First-principles data

Within r2SCAN+rVV10, V3Sb4 [C2/m] is found to have a density of 7.14 g cm⁻³, an energy above the lowest-energy combination of other phases of 138 meV atom⁻¹, a cohesive energy of 3.83 eV atom⁻¹ and a N(E<sub>F</sub>) of 0.28 per eV per atom. Within r2SCAN for the defects, against the other code's G0W0 band edges, TaZn<sub>2</sub>N<sub>3</sub> [Cmc2<sub>1</sub>] is found to have a p-type pinning level above the G0W0 valence band edge of 1.49 eV and an n-type Fermi-level limit below the G₀W₀ conduction band edge of 0.22 eV. SnGa<sub>2</sub>MgN<sub>4</sub> [I-42m] was studied in r²SCAN, where its ΔH<sub>f</sub> equals -0.53 eV atom⁻¹. VMg<sub>4</sub>O<sub>5</sub> [C2/m] was studied in r2SCAN+U+rVV10, where its ΔH<sub>f</sub> equals -2.87 eV atom⁻¹. Within r²SCAN, AgCu2AsTe4 [I-42m, tetragonal] is found to have a shear modulus G of 19 GPa and an E-modulus of 50 GPa. Within G0W0 with the Wannier-Mott model (from r2SCAN), NaCl-type magnesium selenide (remark: estimated for the indirect exciton, with the direct one at 4.25 eV, and with the binding by the Wannier-Mott model) is found to have a calculated E<sub>g</sub>^opt (G0W0+BSE) of 3.49 eV. Experimentally, MgSe (zincblende, F-43m) has a band gap of 4.0 eV. Within HSE, LaAsO<sub>3</sub> [P2<sub>1</sub>/m] is found to have a calculated bandgap of 3.98 eV. The (211) surface of KTaO3 [Pm-3m] was studied in r²SCAN, where its γ<sub>surf</sub> equals 1.09 J m-2.